At the r²SCAN level, LuPd2Si2 (No. 139) shows a spectral width of the hyperbolic region of 0.00 eV, a chroma of 11, a CIELAB L* of 78, an a* of 3, a b* value of 10 and a plasma energy (minimum over polarisation directions) of 4.78 eV.

According to r²SCAN, SrPtSiN (No. 129) has a minimum plasma frequency over all directions of 2.62 eV, a largest plasma energy ħω_p along any direction of 3.45 eV, a square root of the Fermi-surface average of v_F² of 5.88 10⁵ m/s, a product of bulk resistivity and electron mean free path of 28.8 10⁻¹⁶ Ω m², a best-axis ρλ product of 25.1 10⁻¹⁶ Ω m² and a ρ × λ (worst-case axis) of 40.8 10⁻¹⁶ Ω m².

At the r2SCAN+rVV10 level, Cs2TlBi (No. 225) shows a formation energy of -0.2 eV per atom.

At the r2SCAN+rVV10 level, SnBO2F (No. 5) shows a D_calc of 4.12 g/cm3, a ΔE vs. competing phases of 104 meV per atom and an E_coh of 5.51 eV per atom.

According to DD-r2SCANH with spin-orbit coupling, Pb3Se2Br2 (No. 166) has a DD-r2SCANH minimum direct gap minus fundamental gap of 0.00 eV.

At the the learned potential PET-MAD, at its own relaxed structure and not DFT's level, Li3IrGe (No. 160) shows a relaxed volume (MLIP only) of 14.01 Å³/atom, a MLIP formation energy of the MLIP-relaxed structure of -0.412 eV per atom and an E_hull (ML potential only, no DFT relaxation) of 4 meV per atom.

At the r²SCAN level, Rb2Br3ClF2 (P4/nmm) shows a D_calc of 3.47 g/cm3, a ΔE vs. competing phases of 8 meV per atom and an E_coh of 2.57 eV per atom.

According to r²SCAN, Ba2PdO4 (No. 139) (remark: the magnetic order is undecided) has a magnetic moment of 0.0 μB per atom.

According to r2SCAN+rVV10, Na2SrSnS4 (No. 121) has a magnetic moment of 0.0 μB per atom.

At the r²SCAN level, Sr4CoTaO8 (Cmmm) shows a magnetic moment of 0.0 μB per atom.

At the optB86b-vdW level, Tl2Pb2Te3 (No. 166) shows a formation energy of -0.3 eV per atom.

At the r2SCAN+rVV10 level, LaPdSb2 (No. 129) shows a volume of 26 Å³/atom.

At the HSE level, BiGaO3 (Cmc21) (no spin) shows a calculated smallest direct gap of 4.67 eV and a D_calc of 7.06 g/cm3.

At the GGA-PBEsol level, Na3Ba5Ir (I4mm) shows a magnetic moment of 0.0 μB per atom.

At the rev-vdW-DF2 level, ZrPI (No. 59) shows a D_calc of 4.75 g/cm3 and a ΔE vs. competing phases of 143 meV per atom.

According to derived from perturbation theory for the dielectric response (r2SCAN), TlCa2BiTe4 (Cmmm) has a largest principal refractive index of 3.94 and a mean Born effective charge Z* of thallium of 2.98 e.

According to r²SCAN, CsCu3TiSe4 (No. 11) has a calculated band gap of 1.5 eV.

At the r²SCAN level, PbSi5O12 (No. 12) shows a volume of 9 Å³/atom.

At the r²SCAN level, Mg5InGa (No. 46) shows a spectral width of the hyperbolic region of 0.00 eV, a chroma of 2, a CIELAB L* of 90, an a* of 1, a b* value of -1 and a plasma energy (minimum over polarisation directions) of 4.96 eV.

According to Boltzmann equation in PET-MAD, on a structure that the potential relaxed and DFT didn't, Ti2SnO6 (No. 15) (temperature: 300) has a mean lattice thermal conductivity κ_L at 300 K (BTE, machine learning potential) of 8.46 W/m·K, a directionally averaged lattice thermal conductivity κ_L of the isotopically pure crystal at 300 K from the phonon BTE with an ML potential of 8.54 W/m·K, a MLIP-predicted mean relative line width of the phonon modes at 300 K from the Peierls-Boltzmann equation of 2.0 %, a fractional contribution of the wave-like channel to κ_ph at T = 300 K from the BTE using a machine-learning potential (MLP) of 7 %, a proportion of heat-carrying phonon scattering due to 4-phonon interactions at 300 K (Peierls-Boltzmann equation, machine-learning force field) of 4 % and a phonon mean free path at 50% cumulative lattice thermal conductivity at 300 K (BTE, machine-learning potential) of 57.0 nm.

At the r2SCAN+U level, MnF4 (No. 212) shows a shear modulus of elasticity of 14 GPa and an E-modulus of 33 GPa.

According to GGA-PBEsol, LaCBr (No. 12) has a volume of 25 Å³/atom.

At the a learned potential, at 300 K with vibrations, on a structure that the potential relaxed and DFT didn't level, YRu2Si2 (I4/mmm) shows a MLIP atomic volume at 300 K with phonon contributions of 16.43 Å³/atom.

According to r²SCAN, Tl3Sb (No. 221) has a volume of 30 Å³/atom.